Calculated properties

GGA-PBEsol gives orthorhombic WMo2 (space group No. 69) (sheared by +1.2% between the [100] and [001] axes) a density of electronic states g(E) within roughly 0.2 eV on either side of the Fermi level of 0.573 states/eV per atom, an avg. Fermi velocity v_F of 7.303 10⁵ m/s, a ΔE vs. the undeformed cell of 0.877 meV/atom and a stress in shear of 1.489 GPa. PW91 gives ZrSiO4 (space group Cmmm) an E_f of -2.92 eV atom⁻¹. In the lab, ZrSiO4 (zircon, I41/amd) shows a formation enthalpy of -2023.8 kJ/mol (298 K). r2SCAN meta-GGA gives trigonal BaSr2Ti3O9 (space group No. 164) a volume of 12.3 Å^3/atom. PET-OMAD-S (machine-learned potential) gives a sheet of HfSnSe2Te2 (+1.2% biaxial strain in its plane) a ΔE vs. the undeformed cell of 2.355 meV/atom and an avg. in-plane σ_2D (tension > 0) of 0.701 N/m. r2SCAN meta-GGA predicts that rhombohedral ordered Sc0.625Al0.375N (space group No. 166) (at a pressure of 4 GPa) has an a of 3.061 Å, a lattice constant c of 59.64 Å, a theoretical density of 4.300 g/cc, a mean nearest-neighbor separation of 2.140 Å, a d_min(N–first shell) of 2.090 Å and a distance from nitrogen to the furthest atom in its first coordination sphere of 2.205 Å. r2SCAN meta-GGA predicts that cubic ThFe2 (space group No. 227) (at a pressure of 3 GPa) has a magnetic moment of 1.22 μB/atom. MACE-MPA-0 (machine-learned potential) gives CdCuAl4O8 (space group F-43m) an incompressibility of 168 GPa. GGA-PBEsol predicts that Nb3Co3Ge2Si (space group P-6) has a volume of 13.6 Å^3/atom. PBE+U predicts that orthorhombic BaMnF5 (space group No. 19) has a largest local magnetic moment (spin contribution) of 3.830 μB. GGA-PBEsol predicts that monoclinic Ga2InBP4 (space group No. 6) has a P-site bond distance averaged over the first neighbor shell of 2.269 Å. revPBE gives RuAl2 (space group P4/mmm) a single-crystal elastic constant C13 of 79.20 GPa, a single-crystal elastic constant C33 of 312.2 GPa and a single-crystal elastic constant C44 of 69.54 GPa. r2SCAN meta-GGA predicts that monoclinic Ga4Al2Sb2PN3 (space group No. 6) (uniaxial strain ∥ [001]: +2.4%) has a density of electronic states g(E) within roughly 0.4 eV on either side of the Fermi level of 0.202 states/eV per atom.